DFT results

| compound | symmetry | system | theory | remark | result |
|---|---|---|---|---|---|
| missing oxygen atom with 2 added hydrogen atoms near the interface of o-HfO2(100) on a-SiO2 | - | 0.3 Å deep in the o-phase HfO2, relative to interface 1 | DFT-r2SCAN | one site in one model; not checked against measurements | binding energy (positive if bound) relative to 2 separate atoms of interstitial H 6.4 Å into the amorphous SiO2 (Fermi level at the CBM of orthorhombic HfO2) -0.32 eV |
| monoclinic HfO2 | P21/c, no. 14 | oxygen-zirconium pair (O_i–Zr_Hf), charge +1, spin 1/2, about C1 symmetry, nucleus: Zr with 8 O at 2.10 to 2.29 Å, part of the defect, 2.18 Å from the atom with the most spin | PBEsol on HSE06 geometries | this charge is never the stable one; the isotropic part lacks core polarization | axial hyperfine parameter b of ⁹¹Zr (defined by A∥ = a + 2b) -0.20 MHz |
| Co(0001) (clean surface) | - | ordered monolayer of the alkyne C20H38 (R-C≡CH → RCC* + ½ H2, R = octadecyl), Γ = 3.81 molecules nm⁻², 1/cell | BEEF-vdW on rev-vdW-DF2 geometries | this kind of calculation missed its lab check; such changes were mostly too negative | WF shift vs. uncoated substrate -1.06 eV |
| GaSb | - | gallium-site vanadium, lowest-energy configuration for each charge state | DD-r2SCAN | not checked against measurements | V_rel (q = 0) 3.3 Å³; biaxial strain coefficient of the formation energy, (001) plane, tensile strain positive, charge state q = 0 -13 meV/%; dE_f/dε (uniaxial stress ∥ [110], tensile ε > 0, q = 0) -6 meV/% |
| EtSH adsorbed on α-cristobalite SiO2(101) with 4.9 OCH3 per nm² | - | associative (non-dissociative) adsorption at 0.61 nm⁻² | r2SCAN+rVV10 | not checked against measurements; distant slab atoms move, so it may depend on the cell's size; at best metastable, as a reacted form is lower in r2SCAN+rVV10 | Ead (negative values indicate attraction to the surface) -0.44 eV |
| transition state of the gas-phase reaction Ru(C2H5)Cp(CO)2 + Si(OH)3(Si(OH)3) → Ru(Si(OH)3)(C2H5)(CO)2 + Si(OH)3(cyclo[CHCHCHCHCH]) | - | singlet path, step 2 of 2; second reactant: a molecular model of an oxygen vacancy, which is an Si-Si bond; surface modeled: silica | ωB97X-D3(BJ) | - | r(Ru–C) of the scissile bond 2.24 Å; Mayer bond order of the Ru–C bond broken in the reaction 1.05; length of the Si-Si bond cleaved in the reaction 3.28 Å; Mayer BO for the Si-Si bond that undergoes cleavage 0.05; Ru–Si distance (bond formed in the reaction) 2.40 Å; Ru-Si MBO (bond formed on reaction) 0.84 |
| AlN | - | vacancy-sulfur pair (V_Al–S_N), charge -1, spin 1/2, about C1 symmetry, nucleus: N with 4 Al at 1.88 to 1.90 Å, 2.89 Å from the atom with the most spin, the higher in isotropic coupling's size of 2 such | r2SCAN on HSE06 geometries | in a test radical the isotropic part was over 25% off the all-electron value | isotropic part of the nitrogen-14 hyperfine tensor 5.11 MHz; ¹⁴N anisotropic hyperfine constant b (A∥ = a + 2b) 2.48 MHz |
| initially bare diamond(100), with symmetric dimers (2×1), after adsorbing 7.9 O per nm² | - | 1.01 nm² cell | r2SCAN+rVV10 | a rebuilt layer, which a real surface needn't reach; from a provisional projection; r2SCAN+rVV10's magnetism here may be an artefact | mean ICOHP in the starting surface of the carbon–carbon back bonds that remain intact, surface C subsequently bonded to 1 added O -11.31 eV; back-bond strength as mean ICOHP after modification, intact C–C bonds of surface C bonded to 1 added O -10.66 eV |